Formula & Space group & System & Theory & Remark & Result \\
\hline
LaAlC & No. 63 & - & r²SCAN+SOC & - & DOS within ~0.2 eV of EF 0.170 states/eV per atom \\
La4Ru4AlGa & C2 & +1.2% biaxial strain in the (100) plane & DFT (r2SCAN) & - & DOS within ~0.2 eV of EF 0.436 states/eV per atom; strain-induced change in total energy 1.770 meV/atom; average in-plane stress (tensile positive) 1.133 GPa \\
MnPd₂Co & No. 139 & - & DFT (PBEsol) & - & DOS within ~0.2 eV of EF 0.881 states/eV per atom; Fermi-surface average of vF 2.828 10⁵ m/s; spin polarization around the Fermi energy -50.24 %; largest local spin magnetic moment μ_spin 3.565 Bohr magnetons; magnetocrystalline anisotropy energy (positive for an easy axis) 0.204 meV/atom; magneto-crystalline anisotropy energy (MAE) per volume (positive values favour an easy axis) 2.458 MJ/m³ \\
SrAu₂Al₂ & No. 129 & - & MS1 & - & DOS within ~0.2 eV of EF 0.424 states/eV per atom \\
MnFe₈Pt & No. 65 & - & DFT (r2SCAN) & - & DOS within ~0.2 eV of EF 0.557 states/eV per atom; spin polarization around the Fermi energy -49.98 %; largest local spin magnetic moment μ_spin 3.435 Bohr magnetons \\
rutile-type TaO₂ & - & +0.75% uniaxial deformation along [100] & DFT (r2SCAN) & - & DOS within ~0.2 eV of EF 0.354 states/eV per atom; strain-induced change in total energy 0.316 meV/atom; uniaxial stress (+ tensile, − compressive) 1.351 GPa \\
Ti₄NiGaN₂ & No. 187 & - & DFT (LDA) & - & DOS within ~0.2 eV of EF 0.735 states/eV per atom \\
Ni7Mg & Fm-3m & -0.5% biaxial strain in the (001) plane & DFT (PBEsol) & - & DOS within ~0.2 eV of EF 1.260 states/eV per atom; spin polarization around the Fermi energy -63.04 %; largest local spin magnetic moment μ_spin 0.440 Bohr magnetons; magnetocrystalline anisotropy energy (positive for an easy axis) -0.002 meV/atom; magneto-crystalline anisotropy energy (MAE) per volume (positive values favour an easy axis) -0.033 MJ/m³; orbital magnetic moment μL of the most magnetic species 0.032 Bohr magnetons \\
NbSi₂ & No. 63 & - & HSE12s+SOC & - & DOS within ~0.2 eV of EF 0.317 states/eV per atom \\
YNi₄SnAl₂ & No. 166 & using the YNi₄GaAl₂ cell parameters & optB88-vdW & - & DOS within ~0.2 eV of EF 0.574 states/eV per atom \\
ZrCo7 & Fm-3m & on the lattice of ZrIr7 & DFT (r2SCAN) & - & DOS within ~0.2 eV of EF 0.449 states/eV per atom; spin polarization around the Fermi energy 22.69 %; VRH shear modulus G 35.89 GPa; aggregate Young's modulus Y (VRH) 88.12 GPa; stiffness matrix element C11 80.87 GPa; stiffness matrix element C12 40.47 GPa \\
NbSn₂Se₆ & No. 12 & - & optB88-vdW & - & DOS within ~0.2 eV of EF 0.252 states/eV per atom \\
CaScSn₆ & No. 123 & - & vdW-DF-C09 & - & DOS within ~0.2 eV of EF 0.447 states/eV per atom \\
ScAl₂BP₄ & No. 44 & using the GaAl₂BP₄ cell parameters & DFT (r2SCAN) & - & DOS within ~0.2 eV of EF 0.279 states/eV per atom \\
Sc₄Si₂N & No. 139 & using the Sc₄Ge₂N cell parameters & DFT (PBEsol) & - & DOS within ~0.2 eV of EF 0.854 states/eV per atom \\
BaCa₂Sn₄ & No. 71 & - & DFT (PBEsol) & - & DOS within ~0.2 eV of EF 0.472 states/eV per atom; VRH shear modulus G 18.61 GPa; aggregate Young's modulus Y (VRH) 47.90 GPa; ν (Hill average) 0.287; polycrystalline longitudinal elastic wave velocity vl 3.462 km s⁻¹; transverse wave speed cT in a polycrystalline solid 1.892 km s⁻¹ \\
Mo₄RhPt & No. 216 & using the Cr₄RhPt cell parameters & TM & - & DOS within ~0.2 eV of EF 0.642 states/eV per atom \\
MoPt₂ & No. 191 & - & WC & - & DOS within ~0.2 eV of EF 0.743 states/eV per atom; Fermi-surface average of vF 5.154 10⁵ m/s \\
V₃CuN & No. 221 & using the Co₃CuN cell parameters & WC & - & DOS within ~0.2 eV of EF 0.880 states/eV per atom \\
NiCd6 & R-3m & on the lattice of NiAg6 & DFT (LDA) & - & DOS within ~0.2 eV of EF 0.223 states/eV per atom \\
AlB2-type NbB2 & P6/mmm & - & optB88-vdW & - & DOS within ~0.2 eV of EF 0.374 states/eV per atom; Fermi-surface average of vF 7.709 10⁵ m/s \\
V3Cr3Ge2 & R32 & - & TPSS & - & DOS within ~0.2 eV of EF 0.495 states/eV per atom \\
ZrAl3-type Pd₃In & No. 139 & under biaxial strain of -1.5% in the (110) plane, other dimensions fixed & DFT (r2SCAN) & - & DOS within ~0.2 eV of EF 0.351 states/eV per atom; strain-induced change in total energy 8.628 meV/atom; average in-plane stress (tensile positive) -5.934 GPa \\
YScAu₂Pb₂ & No. 156 & - & r²SCAN+rVV10 & doubtful: the average over energy may be far from the value at the Fermi level itself, and can even change the other way & DOS within ~0.2 eV of EF 0.236 states/eV per atom \\
BaIn6Sn2 & P4/mmm & - & HSE03+SOC & doubtful & DOS within ~0.2 eV of EF 0.599 states/eV per atom \\
SrAuAs & No. 187 & - & DFT (r2SCAN) & - & DOS within ~0.2 eV of EF 0.197 states/eV per atom; Fermi-surface average of vF 3.799 10⁵ m/s; VRH shear modulus G 32.79 GPa; aggregate Young's modulus Y (VRH) 83.85 GPa; stiffness matrix element C11 139.8 GPa; stiffness matrix element C12 65.02 GPa \\
Ni₃Cu₂Ga & No. 65 & under uniaxial strain of +3% in the [001] direction, other dimensions fixed & MS0 & - & DOS within ~0.2 eV of EF 0.603 states/eV per atom \\
TiCo₂Zn₃ & No. 65 & - & DFT (r2SCAN) & - & DOS within ~0.2 eV of EF 0.684 states/eV per atom; spin polarization around the Fermi energy -42.53 %; largest local spin magnetic moment μ_spin 1.518 Bohr magnetons \\
NbWRuNi5 & Pmm2 & - & DFT (PBEsol) & - & DOS within ~0.2 eV of EF 1.240 states/eV per atom \\
Pd₂Pt₆In & No. 44 & (100) biaxial strain, ε = +0.75% & DFT (PBEsol) & - & DOS within ~0.2 eV of EF 1.030 states/eV per atom; strain-induced change in total energy 1.116 meV/atom; average in-plane stress (tensile positive) 1.452 GPa \\
Mo2Al2C & P63/mmc & on the lattice of Mo2Ga2C & AM05 & - & DOS within ~0.2 eV of EF 0.421 states/eV per atom \\
LiRuPb₂O₆ & No. 146 & - & DFT (r2SCAN) & - & DOS within ~0.2 eV of EF 0.179 states/eV per atom; spin polarization around the Fermi energy -36.62 % \\